{"formula": "Hf2Pd2AlSb", "sg": "I-42d", "case": "C on Sb's site", "xc": "r2SCAN with HSE06 band edges", "E(0/-1) - E_VBM [eV]": 0.05, "E_CBM - E(0/-1) [eV]": 0.64}
{"formula": "Y4Al2O9 (yttrium aluminum oxide)", "sg": "P21/c, No. 14", "case": "(0 0 1) facet, top layer O, then O and Y", "xc": "r2SCAN", "E_surf [J/m²]": 1.75}
{"formula": "Cd2Ge2As3P", "sg": "C2, No. 5", "case": "point defect In_Cd, growth conditions most conducive to defect formation", "xc": "r2SCAN+rVV10 with HSE06 band edges", "formation energy (charge +1, Fermi level at VBM) [eV]": -0.21, "formation energy (charge 0, Fermi level at VBM) [eV]": 0.60}
{"formula": "SrTi2O5 (strontium titanium oxide)", "sg": "Cmcm, No. 63", "case": "(0 0 1) facet, top layer half a plane of SrO, then O", "xc": "r2SCAN", "outward shift δz of outer Sr atoms with respect to mid-slab [Å]": 0.01, "outward shift δz of outer O atoms with respect to mid-slab [Å]": -0.15}
{"formula": "SiB3", "sg": "Imma", "case": "N on Si's site, site 8i at 0.23 0.25 0.56", "xc": "r2SCAN with HSE06 band edges", "remark": "further charges may be stable", "E(0/-1) - E_VBM [eV]": 1.25, "E_CBM - E(0/-1) [eV]": 0.93}
{"formula": "La2Pd3ZnSn4", "sg": "P-4m2", "case": "(001) surface, ending in Pd over 2 Sn and, on the other side, ending in La over Sn", "xc": "r2SCAN", "mean specific surface energy [J/m²]": 1.15, "average of the principal surface stresses (mean of both faces, tension positive) [N/m]": 0.2}
{"formula": "InAl3P4", "sg": "P-43m", "case": "P vacancy", "xc": "HSE06", "E(+3/+1) - E_VBM [eV]": 0.38, "E_CBM - E(+3/+1) [eV]": 2.03, "E(+1/0) - E_VBM [eV]": 1.70, "E_CBM - E(+1/0) [eV]": 0.71, "E(0/-1) - E_VBM [eV]": 1.70, "E_CBM - E(0/-1) [eV]": 0.71}
{"formula": "alpha-quartz-type GaAsO4", "sg": "P3121", "case": "interstitial Ga", "xc": "HSE06", "remark": "further charges may be stable", "E(+3/+1) - E_VBM [eV]": 3.11, "E_CBM - E(+3/+1) [eV]": 2.29, "E(+1/0) - E_VBM [eV]": 5.25, "E_CBM - E(+1/0) [eV]": 0.16}
{"formula": "Sn3GeO8", "sg": "Immm", "case": "Ge on Sn's site, site 4f at 0.25 0.5 0", "xc": "DD-RSH-CAM", "luminescence band width at room temperature for capture of an electron by the defect with charge +1 [eV]": 0.77}
{"formula": "FeAlF5 (iron aluminum fluoride)", "sg": "Immm, No. 71", "case": "(0 1 1) facet, top layer F, then Fe, from the bulk band edges", "xc": "r2SCAN+U", "electron affinity χ [eV]": 1.83}
{"formula": "WSe2 (tungsten selenide)", "sg": "P63/mmc, No. 194", "case": "phosphorus hopping between interstitial positions, bulk 2H, 1+ charge state", "xc": "HSE06", "remark": "r2SCAN's barrier changed by +0.12 eV from the smaller supercell to the larger, so it may not be converged in the cell's size; At the lowest form or the saddle a carrier is only weakly bound, and spreads over much of the supercell", "migration energy in the (0 0 1) plane [eV]": 1.49}
{"formula": "Zr0.75Nb0.25O2", "sg": "P21/c, No. 14", "case": "configurationally random alloy", "xc": "r2SCAN", "average Zr–O nearest-neighbor distance [Å]": 2.16, "average Nb–O nearest-neighbor distance [Å]": 2.13}
{"formula": "Nb2VO6", "sg": "P42/mnm", "xc": "r2SCAN+U", "E above hull [meV/atom]": 0.0, "D_calc [g/cm³]": 5.32}
{"formula": "AlTa2O6 (aluminum tantalum oxide)", "sg": "P42/mnm, No. 136", "case": "(0 0 1) facet, top layer TaO2, then AlO2, from the bulk band edges", "xc": "HSE06", "electron affinity χ [eV]": 4.10}
{"formula": "Ni4Ge3Si (0 0 1)", "sg": "P21/m, No. 11", "case": "top layer Ge, then Ni, Ni and Si", "xc": "r2SCAN", "tensile surface stress τ averaged over in-plane directions [N/m]": 1.0}
{"formula": "Sc-Pt-In compound ScPtIn", "sg": "P-62m, No. 189", "case": "(10-10) facet, top layer half a plane of ScPtIn, then In", "xc": "r2SCAN", "E_surf [J/m²]": 1.45}